Simulation summary

Q: What does PBEsol give for the La8CuSn2 (010) surface (P-1) (19.3 Å film)?
A: The mean distance to the nearest neighbour is 3.071 Å, the distance between the film's outermost nuclei is 17.87 Å and the shortest distance between two atoms is 2.793 Å.

Task: estimate the r2SCAN result for a neutral Mn-on-Ge antisite (site 1 of 3) in HfMn6Ge6 (P6/mmm) (39-atom cell, from the pure elements).
Answer: defect formation energy 1.42 eV

Q: What does PBEsol give for TiNb3Al12 (Im-3m)?
A: The volume is 15.6 Å³/atom.

Task: estimate the r2SCAN result for SnBi3AsS7 (Cm) (remark: doubtful: it includes the strain energy of another functional's geometry).
Answer: energy of formation -0.32 eV/atom

Q: What does SevenNet-0 (machine-learned potential) give for the Al5S8 (001) surface (F-43m) (4.9 Å film)?
A: The surface energy is 0.03 J/m2.

Task: estimate the r2SCAN result for the neutral H interstitial in SrIrRhO6 (P312) (27-atom cell, from the pure elements).
Answer: defect formation energy -1.25 eV

Q: What does LDA give for Sc4AlInN6 (Cmmm) (remark: doubtful: it includes the strain energy of another functional's geometry)?
A: The energy of formation is -1.72 eV/atom.

Task: estimate the r2SCAN+D3(BJ)+SOC result for InBiS (C2/m) (remark: doubtful: the gap is so narrow that the bands may be inverted).
Answer: hole mass (harmonic mean over directions) 0.121 m_e

Task: estimate the r2SCAN result for Pd at the Cu position in MgCu2GeTe4 (I-42m) (1 in 8).
Answer: lattice constant a 6.155 Å, lattice constant c 12.07 Å, mean distance from the doped site to its 4 nearest neighbours 2.628 Å and change in volume per atom 0.504 %

Q: What does MACE-MPA-0 (machine-learned potential) give for CsNa2TaSe3S (Cm)?
A: The bulk modulus is 18 GPa.

Task: estimate the HSE06 result for a neutral P vacancy (site 2 of 4) in InAl5P4As2 (Pm) (24-atom cell, from the pure elements) (remark: doubtful: it includes the strain energy of another functional's geometry).
Answer: defect formation energy 4.43 eV

Q: What does PBEsol give for MnRhPtAl (F-43m)?
A: The energy of formation is -0.66 eV/atom.

Q: What does HSE06 give for a neutral Rh vacancy (6-fold site) in Rh5GaS8 (I-4m2) (28-atom cell, from the pure elements) (remark: doubtful: it includes the strain energy of another functional's geometry)?
A: The defect formation energy is 1.78 eV.

Task: estimate the rev-vdW-DF2 result for the SrPd2ZnAl (100) surface (I-4m2) (6.3 Å film).
Answer: work function 3.85 eV

Task: estimate the HSE06 result for a slab model of the (010) surface of Ce2Ru2Al (about 10 Å thick, with Lu for the outermost Ce) (remark: doubtful: the cells may differ in a second way, such as a distortion that only some of them made, so their differences needn't come from the stated change).
Answer: density of states within about 0.2 eV of the Fermi level 0.525 states/eV per atom

Task: estimate the r2SCAN result for HfZr2AlN (Cmcm).
Answer: bulk modulus 150 GPa